Computed values

[HSE06] Li2MgSnSe4 in I-4: energy of formation = -1.1 eV/atom
[AM05] BaSrAgBi in F-43m, No. 216: energy of formation = -0.7 eV/atom
[SCAN+rVV10] PtIn2 in I4/mcm, No. 140: energy of formation = -0.5 eV/atom
[rVV10] C6H4Br2O2Se in Pc: energy of formation = -0.2 eV/atom